First-principles data

Q: What does r2SCAN+rVV10 give for ScTeS (Cmcm)?
A: The calculated E<sub>g</sub>^SOC is 0.00 eV.